Simulation summary

[LDA] tetragonal GaAl2As2Sb (No. 119): volume per atom = 24 A^3/atom